First-principles data

Q: What does M06-2X give for GaBiTe [Pnma]?
A: The calculated energy band gap is 3.06 eV.

Q: What does PBEsol+SOC give for C14H16Cu2N8S4 [P-1] (at 0.5 GPa)?
A: The maximum local spin moment is 0.419 Bohr magnetons and the maximum on-site orbital magnetic moment (absolute value) is 0.021 Bohr magnetons.

Task: estimate the WC result for WPd2Au [R-3m].
Answer: N(E) within ~0.2 eV of E_F 0.821 states/eV per atom and Fermi-surface average of v_F 4.657 10⁵ m/s

Q: What does hybrid DFT (HSE06) give for Ni4BiSn2Sb [I4/mmm]?
A: The enthalpy of formation is 0.08 eV/atom.

Task: estimate the PET-OMat-S (machine-learned potential) result for Au2GeTe3 [Imm2] (remark: without LO-TO splitting).
Answer: ω_max(Γ) 187 cm-1

Q: What does DFT (r2SCAN) give for KTlIn2Cl4 [P2/m]?
A: The G_VRH is 6.39 GPa, the E_VRH is 17.42 GPa, the Poisson's ratio (Voigt–Reuss–Hill average) is 0.363, the speed of sound (longitudinal, polycrystalline) is 2.750 km/s and the polycrystalline transverse sound velocity is 1.274 km/s.

Q: What does rVV10 give for TiHfTaSe6 [P3m1]?
A: The enthalpy of formation is -1.01 eV/atom.

Task: estimate the PBEsol+SOC result for CeSeF [P6_3/mmc].
Answer: total magnetic moment per atom 0.30 μ_B/atom

Task: estimate the SCAN result for La2Co3RuGe4 [P-4m2].
Answer: total magnetic moment per atom 0.14 μ_B/atom

Q: What does hybrid DFT (HSE06) give for K5AgO2Se [P4/mmm] (-2% uniaxial strain along [001])?
A: The average transverse strain is 0.591 %.

Task: estimate the DFT-PBEsol result for TiIn2AlO6 [R3] (-2% biaxial strain in the (0001) plane).
Answer: calculated energy band gap 0.00 eV

Task: estimate the DFT (LDA) result for K2SrPbSi2O7 [P3] (on the lattice of K2SrPbGe2O7).
Answer: calculated E_g (direct) 3.477 eV

Task: estimate the DFT-PBEsol result for ordered Sn0.125Ge0.125Si0.75 [I-4].
Answer: hole conductivity effective mass (directional harmonic mean) 0.186 mₑ

Q: What does DFT (LDA) give for SnSSe [P6_3mc] (+2% biaxial strain in the (0001) plane)?
A: The softest optical mode frequency at q = 0 (negative if unstable) is 27.71 cm-1.

Q: What does DFT-PBEsol give for Sc2MnCuIn4 [Amm2]?
A: The N(E) within ~0.2 eV of E_F is 0.700 states/eV per atom, the DOS spin polarization near E_F is -46.40 % and the maximum local spin moment is 2.823 Bohr magnetons.

Task: estimate the DFT-PBEsol result for Co2AuSn [P4/mmm].
Answer: C12 105.7 GPa, C13 162.7 GPa, C33 224.2 GPa, C44 113.0 GPa, maximum local spin moment 0.653 Bohr magnetons and Poisson's ratio (Voigt–Reuss–Hill average) 0.319